DFT results

tetragonal sodium nickel oxide (Na3NiO2) (space group P42/mnm), spin polarisation off by mBEEF (remark: doubtful: it includes the strain energy of another functional's geometry) → energy relative to the ferromagnetic start 707.1 meV per Ni atom
tetragonal magnesium nickel oxide (MgNi2O4) (space group I41/a), alternating spin-up and spin-down (110) planes by LDA (remark: doubtful: it includes the strain energy of another functional's geometry) → energy relative to the ferromagnetic start 23.21 meV per Ni atom
orthorhombic Ni-In compound Ni5In (space group Cmmm), alternating spin-up and spin-down (100) planes by WC (remark: doubtful: it includes the strain energy of another functional's geometry) → energy relative to the ferromagnetic start 4.48 meV per Ni atom
CsRbCdNiF6 (space group F-43m), no spin by GGA-PBEsol → energy relative to the ferromagnetic start 901.9 meV per Ni atom
Ni5Si (space group Pmmn), no spin by r²SCAN (remark: doubtful: it includes the strain energy of another functional's geometry) → energy relative to the ferromagnetic start 7.71 meV per Ni atom
HfTaNb2Ni4Si8 (space group I4mm), no spin by HSE (remark: doubtful: it includes the strain energy of another functional's geometry) → energy relative to the ferromagnetic start 154.5 meV per Ni atom
PtNi4Zn (space group Cmmm), no spin by r²SCAN (remark: doubtful: it includes the strain energy of another functional's geometry) → energy relative to the ferromagnetic start 58.78 meV per Ni atom
rhombohedral Pd-Ni compound Pd4Ni (space group R-3m), spin polarisation off by LDA (remark: doubtful: it includes the strain energy of another functional's geometry) → energy relative to the ferromagnetic start 37.22 meV per Ni atom
hexagonal Pd-Pt-Ni compound PdPtNi6 (space group P-6m2), spin polarisation off by LDA (remark: doubtful: it includes the strain energy of another functional's geometry) → energy relative to the ferromagnetic start 42.27 meV per Ni atom
cubic rubidium lithium nickel fluoride (Rb2LiNiF6) (space group Fm-3m), alternating spin-up and spin-down (001) planes by r2SCAN-L (remark: doubtful: it includes the strain energy of another functional's geometry) → energy relative to the ferromagnetic start -80.23 meV per Ni atom
Sr2NiO4 (space group I4/mmm), spins alternating (110) planes by r²SCAN (remark: doubtful: it includes the strain energy of another functional's geometry) → energy relative to the ferromagnetic start 37.26 meV per Ni atom
tetragonal Pt-Ni-Zn compound Pt2NiZn (space group I4/mmm), spin polarisation off by HISS (remark: doubtful: it includes the strain energy of another functional's geometry) → energy relative to the ferromagnetic start 1148 meV per Ni atom